A V_C⁰ center (next to 1 Mo, 3 Ti and 2 W) in WTi₃Mo₂C₆ in C2/m (36-atom host supercell) was studied in r2SCAN+SOC, where its mean density of states in a window of roughly ±0.4 eV centred on EF equals 0.353 states/eV per atom.
A Ru_Cr center in CrIr₃ in Pm3̄m (1 out of 8) was studied in PBEsol, where its mean density of states in a window of roughly ±0.4 eV centred on EF equals 0.797 states/eV per atom, its spin polarisation near the Fermi level equals 24.43 % and its max. atomic spin moment ms equals 1.781 Bohr magnetons.
Within HSEsol, Hg substituting for In in Y5InGa2 in Fmmm (1 in 4) is found to have a mean density of states in a window of roughly ±0.4 eV centred on EF of 0.637 states/eV per atom.
A neutral Ti-on-Mo antisite (next to 4 Mo and 4 Ti) in TiNbMo2 in F-43m (32-atom cell) was studied in LDA, where its mean density of states in a window of roughly ±0.4 eV centred on EF equals 1.191 states/eV per atom.